First-principles data

formula; symmetry; system; theory; computed width of the largest electronic gap close to EF [eV]; computed energy gap between occupied and unoccupied states [eV]
Zn3SiGe2N6; C2/m; neutral Zn vacancy (site 1 of 2), 36-atom cell; PBEsol; 1.465; 0.000